formula	theory	result
gaseous PtO2	PBE0-D3(BJ)	dipole moment μ 0.00 D; HOMO energy (E_HOMO) -8.91 eV; calculated E_LUMO − E_HOMO 4.02 eV; zero-point vibration energy 14.2 kJ mol⁻¹; standard entropy S° at 298 K 262 J/(mol K)
gaseous TeMe(NHtBu)	PBE0-D3(BJ)	electric dipole moment 0.75 D; E(HOMO) -5.76 eV; calculated ΔE_HOMO-LUMO 5.07 eV; zero point energy 458.4 kJ mol⁻¹; standard entropy S° at 298 K 422 J/(mol K); calculated harmonic wavenumber of the strongest IR absorption band 1246 cm-1